Compound; Symmetry; Method; net magnetization [μB per atom]
LaNiAs; P-6m2; PBE; 0.00